DFT results

Within HSE06, C replacing O adjacent to F replacing O (C_O–F_O) in m-hafnium dioxide (charge 0, spin 1/2, on the O site with 4 Hf at a mean 2.20 Å and the O site with 3 Hf at a mean 2.08 Å, about C1 symmetry, nucleus: Hf with 5 O at 2.07 to 2.17 Å, 1 F at 2.21 Å and 1 C at 2.23 Å, 2.23 Å from the atom with the most spin) (remark: this charge is never the stable one; the isotropic part lacks core polarization) is found to have a principal component of A(¹⁷⁷Hf) with the smallest absolute value of 83.6 MHz, an intermediate-magnitude principal value of the ¹⁷⁷Hf hyperfine tensor of 85.3 MHz and a principal component of A(¹⁷⁷Hf) with the largest absolute value of 122 MHz.